DFT results

At the r²SCAN shifted to the HSE06 gap level, Al2O3 (aluminium oxide) (R-3) shows a refractive index at 589 nm (across c) of 1.71 and a refractive index at 589 nm (along c) of 1.69. Experimentally, Al2O3 (sapphire, R-3c) has a refractive index of 1.769 (single crystal, at 579 nm, in the basal plane, 298 K) and a refractive index of 1.76 (single crystal, along c, fast axis).
At the DFT-r2SCAN level, Y3O4Cl (Cmcm) shows an electron mass (along a) of 0.42 m_e, an electron mass (along c) of 0.57 m_e and an electron mass (along b) of 0.75 m_e.
According to r²SCAN+U+rVV10, TlBaFe2Br8 (P1) has a mean electron mass of 29.00 m_e.
At the r²SCAN+rVV10 shifted to the HSE06 gap level, C2H5KN3O4PS (P-1) shows an onset of direct absorption at 1 per μm of 5.63 eV, a theoretical onset above band gap of 0.47 eV, an onset of direct absorption at 10 per μm of 6.39 eV, a direct absorption at 589 nm of 0.00 per μm and an efficiency of an ideal solar cell 0.5 μm thick by direct absorption of 0.0 %.